Simulation summary

When InCuCs2Cl6 in Fm-3m, No. 225 is calculated with DFT-HSE06, the calculated min. direct gap is 1.53 eV, the calculated band gap including spin-orbit coupling is 1.51 eV, the crystallographic density Dx is 3.96 g/cc and the formation energy with respect to competing phases is 41 meV atom⁻¹.